First-principles data

Task: estimate the the free ion's multiplets result for SmThN2 in R-3m.
Answer: free f ion's effective moment at 300 K 1.6 μB

Task: estimate the the free ion's multiplets result for TbSnO3Cl in C2/m.
Answer: free f ion's effective moment at 300 K 9.7 μB